{"compound": "Ti₃Te", "space_group": "#221", "method": "linear response in r²SCAN", "electron-phonon coupling λ in r2SCAN": 1.43}